At the LDA level, Ta2MnFeRu4 in No. 139 (remark: doubtful: it includes the strain energy of another functional's geometry) shows an energy of mixing from TaMnRu2 and TaFeRu2 in the P4/mmm structure of 45.42 meV/atom. According to PBEsol, LiCu3TiS4 in No. 215 has a formation energy of -0.9 eV per atom. At the MACE-MPA-0 (machine-learned potential) level, Mg2Cd2HgTe5 in No. 44 (+1.6% biaxial strain in (100), no Poisson relaxation) shows an energy relative to the unstrained cell of 4.340 meV/atom and a mean in-plane stress, positive in tension of 1.178 GPa. According to PBEsol, CsCuCdTe2 in No. 67 has a static dielectric constant of 12.